DFT results

PBEsol predicts that a neutral O vacancy (site 2 of 2) in MgV2ZrO6 [R3] (40-atom cell) has a net spin moment of the cell of 16 μB and a largest spin moment on one atom of 1.583 μB.
PET-MAD-S 1.6 (machine-learned potential) predicts that substitutional P on the N site (site 1 of 2) in scandium hafnium nitride (ScHf5N6) [C2/m] (1/18 substitution) has a substitution energy of 3.2 eV.
HSE06 predicts that PuRh3 [Pm-3m] has a density of states within about 0.2 eV of the Fermi level of 1.633 states/eV per atom and a mean Fermi velocity of 3.007 10⁵ m/s.
r2SCAN gives the Ta-Cr-Ru compound Ta2CrRu [Fm-3m] a lattice constant a of 6.236 Å.
PBEsol predicts that a (001)-oriented surface of Ca-Mg-Ag compound CaMg4Ag2 [P42/mnm] (11.3 Å thick layer) (remark: doubtful) has a density of states within about 0.2 eV of the Fermi level of 0.468 states/eV per atom.
HSE06 predicts that the Ti-Fe-Pd compound Ti3Fe2Pd [P4/mmm] has a density of states within about 0.2 eV of the Fermi level of 0.278 states/eV per atom.
MS0 predicts that a (010)-oriented surface of zirconium titanium tungsten nitride (ZrTi2WN2) [Amm2] (3.5 Å thick layer) (remark: doubtful: it includes the strain energy of another functional's geometry) has a surface energy of 2.3 J/m².
HSE06 predicts that a neutral missing Nb atom in barium manganese niobium oxide (Ba3MnNb2O9) [P-3m1] (30-atom simulation cell) has a computed gap between filled and empty levels of 1.543 eV, a net spin moment of the cell of 5 μB and a largest spin moment on one atom of 2.972 μB.
r2SCAN predicts that Sr2SbBr [I41/amd] has a computed band gap of 1.3 eV.
PBEsol predicts that a film, in (11-20) orientation, of platinum iron oxide (PtFeO2) (thickness t ≈ 8 Å (ordered-cell indices)) has a density of states within about 0.2 eV of the Fermi level of 0.795 states/eV per atom, a spin polarisation near the Fermi level of -24.91 % and a largest spin moment on one atom of 2.792 μB.
PBEsol gives substitutional P on the C site (site 1 of 3) in ZrHfCN [P3m1] (doped with 8.33% phosphorus) a density of states within about 0.4 eV of the Fermi level of 0.258 states/eV per atom.
PBEsol gives RbLi2Br2Cl [Imm2] a volume of 25 Å³ per atom.
r2SCAN predicts that a neutral missing Hf atom in hafnium antimonide (HfSb2) [P4/nmm] (24-atom host supercell, Sb-rich regime) has a formation energy of 1.3 eV.
HISS predicts that Sr2Cu4GeAs3 [C222] has a density of states within about 0.4 eV of the Fermi level of 0.237 states/eV per atom.
MACE-MPA-0 (machine-learned potential) predicts that substitutional Pb on the Mg site in Mg-Fe-Sn compound Mg2Fe3Sn [R-3m] (1/8 substitution) has a substitution energy of 1.1 eV.
r2SCAN gives NbMo5 [C2/m] a density of states within about 0.4 eV of the Fermi level of 0.529 states/eV per atom, a shear modulus (Hill average) of 117.0 GPa, a Young's modulus (Hill average) of 304.7 GPa, a Poisson's ratio (Hill average) of 0.302, a longitudinal speed of sound in a polycrystal of 6.450 km/s and a transverse speed of sound in a polycrystal of 3.433 km/s.
HSE06 predicts that a (10-10)-oriented surface of scandium gallium oxide (Sc3GaO) [P63/mmc] (10.5 Å thick layer) (remark: doubtful: it includes the strain energy of another functional's geometry) has a surface energy of 1.3 J/m².
LDA gives a neutral missing Ti atom (next to 1 Sn and 11 Ti) in Ti-Sn compound Ti8Sn [I4/mmm] (27-atom simulation cell) a density of states within about 0.4 eV of the Fermi level of 1.405 states/eV per atom.
r2SCAN predicts that the W-Co-Ni-Pt compound W4Co8NiPt3 [I4/mmm] has a formation energy of 0.1 eV per atom.
TM predicts that the (100) surface of RuFeIr3 [C2/m] (9.7 Å film) (remark: doubtful: it includes the strain energy of another functional's geometry) has a surface energy of 3.4 J/m².
HSE06 gives the (100) surface of Ru4Rh5 [I4/mmm] (8.0 Å film) a computed band gap of 0.0 eV.
LDA gives a (100)-oriented surface of Rh-In compound Rh8In [I4/mmm] (8.1 Å thick layer) a surface energy of 3.0 J/m².
r²SCAN+D3(BJ) predicts that neutral Ge on the Sn site (site 2 of 2) in Sn2GeS3Se3 [P3m1] (36-atom host supercell, chemical potentials taken from the elemental phases) has a formation energy of 0.9 eV.
PBEsol predicts that a neutral Cs interstitial in Cs2CuAuI6 [I4/mmm] (30-atom cell, from the pure elements) has a formation energy of -1.2 eV.